When orthorhombic Nb₂Al₃Pt₃ intermetallic [Pmmn] (m/n superlattice, m = 2, n = 2) is calculated with r2SCAN, the average bond length from Pt to its 12 closest atoms is 2.813 Å.